Simulation summary

r²SCAN+rVV10 gives LaIn2Bi3 in Cmmm a nearest neighbours (La–In) of 3.31 Å, a nearest neighbours (In–Bi) of 3.40 Å, a nearest neighbours (La–Bi) of 3.40 Å and a nearest neighbours (In–In) of 3.44 Å.
r2SCAN gives SrMg9Zn3 in C2/m a nearest neighbours (Mg–Zn) of 2.81 Å, a nearest neighbours (Zn–Zn) of 2.81 Å and a nearest neighbours (Sr–Mg) of 3.53 Å.
r2SCAN gives tetragonal La2In3 in P4/mbm a nearest neighbours (In–In) of 2.91 Å and a nearest neighbours (La–In) of 3.30 Å.
r2SCAN predicts that orthorhombic TaNb6Mo5 in Cmmm has a nearest neighbours (Nb–Mo) of 2.76 Å and a nearest neighbours (Ta–Nb) of 2.82 Å.
r2SCAN gives hexagonal Nb4InC2Sb in P-6m2 a nearest neighbours (Nb–C) of 2.20 Å, a nearest neighbours (Nb–Sb) of 2.89 Å and a nearest neighbours (Nb–In) of 3.03 Å.
r2SCAN gives tetragonal GdAgOSe in P4bm a nearest neighbours (Gd–O) of 2.27 Å and a nearest neighbours (Ag–Se) of 2.61 Å.
r2SCAN predicts that tetragonal Y5Pd4Zn in P4/mmm has a nearest neighbours (Y–Pd) of 3.01 Å and a nearest neighbours (Y–Zn) of 3.07 Å.
r2SCAN predicts that monoclinic Ag2ZrF6 in P2_1/c has a nearest neighbours (Zr–F) of 2.01 Å and a nearest neighbours (Ag–F) of 2.38 Å.
r²SCAN+rVV10 gives triclinic CrTa2Te6 in P-1 a nearest neighbours (Ta–Te) of 2.69 Å and a nearest neighbours (Cr–Te) of 2.70 Å.
r²SCAN+rVV10 gives Rb2K2BeAs2 in R-3m a nearest neighbours (Be–As) of 2.07 Å, a nearest neighbours (K–As) of 3.44 Å and a nearest neighbours (Rb–As) of 3.49 Å.
r²SCAN+rVV10 gives K2TlAuCl6 in P-1 a nearest neighbours (Au–Cl) of 2.33 Å, a nearest neighbours (Tl–Cl) of 2.55 Å and a nearest neighbours (K–Cl) of 3.16 Å.
r2SCAN predicts that cubic Nd6Mg23C in Fm-3m has a nearest neighbours (Nd–C) of 2.63 Å and a nearest neighbours (Mg–Mg) of 2.94 Å.
r²SCAN+rVV10 predicts that monoclinic LaAuOSe in P2_1 has a nearest neighbours (La–O) of 2.38 Å and a nearest neighbours (Au–Se) of 2.40 Å.
r2SCAN gives rhombohedral BaNi12P6 in R-3m a nearest neighbours (Ni–P) of 2.20 Å and a nearest neighbours (Ba–P) of 3.45 Å.
r²SCAN+rVV10 gives triclinic C15H12CuIN2O in P-1 a nearest neighbours (H–C) of 1.08 Å, a nearest neighbours (C–O) of 1.23 Å, a nearest neighbours (N–C) of 1.30 Å, a nearest neighbours (C–C) of 1.38 Å, a nearest neighbours (N–Cu) of 1.94 Å and a nearest neighbours (Cu–I) of 2.55 Å.
r2SCAN predicts that ZrW6Mo in P4/mmm has a nearest neighbours (W–Mo) of 2.75 Å, a nearest neighbours (W–W) of 2.75 Å and a nearest neighbours (Zr–W) of 2.80 Å.
r2SCAN predicts that Y4AlSb in F-43m has a nearest neighbours (Y–Sb) of 3.03 Å and a nearest neighbours (Y–Al) of 3.13 Å.
r2SCAN predicts that Sr2NiAsN in P4/mmm has a nearest neighbours (Ni–N) of 1.75 Å, a nearest neighbours (Sr–N) of 2.74 Å and a nearest neighbours (Sr–As) of 3.25 Å.
r2SCAN gives La3InSn6 in Cmmm a nearest neighbours (Sn–Sn) of 3.00 Å, a nearest neighbours (La–In) of 3.29 Å and a nearest neighbours (La–Sn) of 3.32 Å.
r2SCAN predicts that Li2SrHgF8 in P-1 has a nearest neighbours (Li–F) of 1.84 Å, a nearest neighbours (Hg–F) of 1.95 Å and a nearest neighbours (Sr–F) of 2.42 Å.
r²SCAN+rVV10 predicts that orthorhombic C12H12EuNaO12 in C222_1 has a nearest neighbours (H–O) of 0.97 Å, a nearest neighbours (H–C) of 1.08 Å, a nearest neighbours (C–O) of 1.25 Å, a nearest neighbours (C–C) of 1.38 Å, a nearest neighbours (Na–O) of 2.32 Å and a nearest neighbours (Eu–O) of 2.33 Å.
r2SCAN gives Mg5PtIn in P4/mmm a nearest neighbours (Mg–Pt) of 2.69 Å, a nearest neighbours (Mg–Mg) of 2.89 Å and a nearest neighbours (Mg–In) of 3.10 Å.
r2SCAN predicts that orthorhombic KYbMo2O8 in Pbcn has a nearest neighbours (Mo–O) of 1.72 Å, a nearest neighbours (Yb–O) of 2.26 Å and a nearest neighbours (K–O) of 2.70 Å.
r2SCAN predicts that cubic CoIrZnGa in F-43m has a nearest neighbours (Co–Ga) of 2.56 Å, a nearest neighbours (Co–Zn) of 2.56 Å and a nearest neighbours (Ir–Zn) of 2.56 Å.
r²SCAN+rVV10 predicts that Tl2PdBr3F in Amm2 has a nearest neighbours (Pd–F) of 2.04 Å, a nearest neighbours (Pd–Br) of 2.39 Å and a nearest neighbours (Tl–F) of 2.81 Å.
r2SCAN predicts that trigonal NaTlSnF6 in P312 has a nearest neighbours (Sn–F) of 1.98 Å, a nearest neighbours (Na–F) of 2.30 Å and a nearest neighbours (Tl–F) of 2.80 Å.
r2SCAN gives tetragonal SrNi4P3 in P4/mmm a nearest neighbours (Ni–P) of 2.22 Å and a nearest neighbours (Sr–P) of 3.20 Å.
r²SCAN+rVV10 gives monoclinic C6H2Cl4 in P2_1/c a nearest neighbours (C–H) of 1.08 Å, a nearest neighbours (C–C) of 1.38 Å and a nearest neighbours (C–Cl) of 1.71 Å.
r2SCAN predicts that PaPdCu4 in F-43m has a nearest neighbours (Cu–Cu) of 2.46 Å, a nearest neighbours (Pa–Cu) of 2.91 Å and a nearest neighbours (Pd–Cu) of 2.91 Å.
r2SCAN gives Na3PaO4 in Cmmm a nearest neighbours (Pa–O) of 2.05 Å and a nearest neighbours (Na–O) of 2.33 Å.
r2SCAN predicts that monoclinic RhSbO4 in P2_1/c has a nearest neighbours (Sb–O) of 1.96 Å and a nearest neighbours (Rh–O) of 2.03 Å.
r²SCAN+U+rVV10 predicts that monoclinic NaCoCl3 in C2/c has a nearest neighbours (Co–Cl) of 2.24 Å and a nearest neighbours (Na–Cl) of 2.73 Å.